formula; symmetry; system; functional; remark; result
GeSi₂₃O₄₈; Cmmm; no spin; r2SCAN meta-GGA; -; ΔEf -2.82 eV/atom
Li3BS3; Pnma; -; HSE06 hybrid DFT; -; calculated Eg^dir 4.14 eV
TaCoSi; Pnma; -; r2SCAN meta-GGA; -; average energy of a set of vacancies 2.76 eV
Nd₂MgNi₂; P4/mbm; (211)-oriented surface, no spin; r2SCAN meta-GGA; -; work function 3.11 eV
Ca₈Mg₈ZrO₄(AsO₄)₇F₈; C2; -; r²SCANh; -; "ρ_calc 3.79 g/cm³; energy relative to the most stable decomposition products 53 meV atom⁻¹"
YSbSe3; Pnma; -; r²SCAN+rVV10; -; ΔEf -1.19 eV/atom
La₂SbH₃; C2/m; -; HSE06 with spin-orbit coupling; -; "HSE06 direct–fundamental gap difference including SOC 0.18 eV; Eg(HSE06) − Eg(HSE06+SOC) 0.06 eV"
NaSrBr₃; Cmcm; -; r2SCAN meta-GGA; -; atomic volume 29.9 Å^3/atom
LiCd₂InTe₄; I4̄2m; neutral missing tellurium atom, Te-rich; r²SCAN+rVV10; -; defect formation energy 2.42 eV
Mo₅C₂; C2/c; (001)-oriented surface; r2SCAN meta-GGA; -; surface energy 2.65 J/m2
Hg₈Zn₃VSe₁₂; P1; -; HSE06 hybrid DFT; -; calculated energy band gap 0.00 eV
Th₂Mo₂C₃; C2/m; -; r2SCAN meta-GGA; -; magnetic moment 0.00 μB/atom
MgZr3Tc2; P4/mmm; -; r2SCAN meta-GGA; -; magnetic moment 0.00 μB/atom
CeCo₂Zn; P6₃/mmc; -; r2SCAN meta-GGA; -; "maximum atomic magnetic moment μ_max 1.63 μB; saturation magnetisation μ_0M_s 0.00 T; magnitude of the spin polarization at the Fermi level 0.00 %"
CuMn₂O₅; C2/c; -; r²SCAN+U+rVV10; -; "maximum atomic magnetic moment μ_max 2.55 μB; saturation magnetisation μ_0M_s 0.76 T; magnetic energy difference ΔE = E_other − EFM (lowest-energy other order) -54 meV per magnetic atom"
MgZn₂S₃; Cc; (331̄)-oriented surface; r2SCAN meta-GGA; -; surface energy 0.59 J/m2
Ir₆Sn₅B₂; P6̄2m; -; r2SCAN meta-GGA; -; "rigidity modulus 72 GPa; Young modulus 193 GPa"
V₆CoSi; Pm3̄; (111)-oriented surface; r2SCAN meta-GGA; -; surface energy 2.74 J/m2
Hf₁₅RhC₈N₈; P1; -; r2SCAN meta-GGA; -; calculated energy band gap 0.00 eV
Cu₂CdO₄; I4₁/a; -; HSE06 hybrid DFT; -; "calculated Eg^dir 1.76 eV; calculated Eg (with SOC) 1.76 eV"
Sr₃ZnON₂; P4/mmm; (110)-oriented surface; r²SCAN+rVV10; -; surface energy 0.69 J/m2
TiV₂N₃; Immm; -; r2SCAN meta-GGA; -; "ρ_calc 5.77 g/cm³; energy of cohesion 6.23 eV/atom; DOS at EF 0.331 per eV per atom"
BiZn₂VO₆; P1̄; (102)-oriented surface; r2SCAN meta-GGA; -; "cation-site H₂O adsorption energy -0.70 eV; cation-site CO adsorption energy -0.38 eV; adsorption energy difference (CO minus H₂O) at a metal or metalloid cation site 0.31 eV"
MgPdAl; Imma; (011)-oriented surface; r2SCAN meta-GGA; -; surface energy 1.42 J/m2
ZrSnF₆; P2/c; -; the study of doping limits (r²SCAN+rVV10, against HSE06's band edges); -; "n-type doping limit below the conduction band minimum 1.69 eV; VBM-referenced Fermi energy at the hole-doping limit 1.38 eV; larger of the doping-limit offsets EC − E_lim(n) and E_lim(p) − EV 1.69 eV"
Au₂Bi₃; P6₃/mmc; (101̄0)-oriented surface; r2SCAN meta-GGA; -; "Ead of H using r²SCAN 0.27 eV; ΔE_OOH* (r2SCAN) 3.437 eV; E_ads(H) − E_ads(OOH) (r²SCAN) -3.17 eV"
SrCu₂GeSe₄; Ama2; -; a search for surface states (r²SCAN); may differ on a face or cut of like energy; calculated total in-gap energy width of surface states 0.92 eV
Ta₆NbW₃; P2₁/m; (102̄)-oriented surface; r2SCAN meta-GGA; -; surface energy 2.81 J/m2
Zr₆C₃O₂; C2/m; -; r2SCAN meta-GGA; -; ΔEf -1.69 eV/atom
cristobalite-like GeSe2; I-42d; -; r2SCAN meta-GGA; -; r2SCAN high-frequency relative permittivity 6.93
RbYTe₂; P6₃/mmc; (0001)-oriented surface; r²SCAN+rVV10; -; surface energy 0.50 J/m2
CrSi2-type TaGe₂; -; -; DFT (PBEsol); -; "weighted surface energy of the Wulff shape 1.69 J/m2; area fraction of the dominant facet family in the Wulff shape 42 %; flatness of the equilibrium crystal shape 1; elongation of the equilibrium crystal shape 1.12; degree of sphericity of the equilibrium crystal habit 0.96; 5 nm particle formation energy -0.115 eV/atom"